Simulation summary

According to DFT-LDA, ordered Ba1.5Sr0.5FeO3 (space group C2, No. 5) (remark: doubtful: it includes the strain energy of another functional's geometry) has an enthalpy of formation of -2.55 eV atom⁻¹.

According to DFT (PBEsol), InGaAl5N7 (space group R3m, No. 160) has an enthalpy of formation of -1.06 eV atom⁻¹.

At the SevenNet-0 (machine-learned potential) level, Zr2PtNi3In2 (space group P-4m2, No. 115) (remark: doubtful: it relaxed to a cell whose proportions differ from the given one's by over 8%) shows an enthalpy of formation of -0.53 eV atom⁻¹.

At the MACE-MPA-0 (machine-learned potential) level, RuPtRhAl (space group F-43m, No. 216) shows an enthalpy of formation of -0.27 eV atom⁻¹.

According to MS1, IrPO2F6 (space group Cmmm, No. 65) (remark: doubtful: it includes the strain energy of another functional's geometry) has an enthalpy of formation of -1.30 eV atom⁻¹.

At the r2SCAN meta-GGA level, uranyl dichloride (space group R-3m, No. 166) (remark: doubtful: it includes the strain energy of another functional's geometry) shows an enthalpy of formation of -2.54 eV atom⁻¹. In experiments on UO2Cl2 (Pnma), the formation enthalpy is -1243.9 kJ/mol (298.15 K).

At the DFT (PBEsol) level, Ir2Si (space group P-62m, No. 189) shows an enthalpy of formation of -0.32 eV atom⁻¹.

At the SevenNet-0 (machine-learned potential) level, Zn2PbSe4 (space group I-42m) shows an enthalpy of formation of -0.42 eV atom⁻¹.